Heusler SnCoCu2 / r2SCAN (remark: doubtful) / magnetic moment per atom: 0.37 μ_B/atom
MnZnSe2 [P3m1], -0.8% biaxial strain in the (11-20) plane / AM05 / magnetic moment per atom: 1.25 μ_B/atom
trigonal Ge5Si [P3m1], under an applied pressure of 0.5 GPa / GFN1-xTB (tight binding) (remark: without LO-TO splitting) / top zone-centre optical mode: 322 cm^-1
cubic HfSnO3, under an applied pressure of 6 GPa / PBE / volume: 13.9 A^3/atom